Calculated properties

The (010) surface plane of orthorhombic SnSiGe2 in No. 44 (13.6 Å thick hydrogen-passivated film) was studied in HSE, where its ionization potential equals 4.41 eV.
Within r²SCAN, the (10-10) surface plane of hexagonal Au2Ag7 in No. 189 (13.7-Å-thick slab) is found to have a density of states within about 0.2 eV of the Fermi level of 0.259 states/eV per atom.